| Crystal | System | Functional | Remark | Average Zn polar off-centering along a [angstrom] | avg. Zn polar shift ∥ b [angstrom] | Mean Zn polar displacement ⟨u_c⟩ [angstrom] | Polarization P from ionic displacements and formal charges [μC cm⁻²] |
|---|---|---|---|---|---|---|---|
| rock-salt ZnO with 1 Be for Zn in 16 formula units | stress-free, space group R3m, pseudocubic axes a ≤ b ≤ c | LDA | not checked against measurements; includes local shifts around the defects | 0.036 | 0.036 | 0.036 | 17.4 |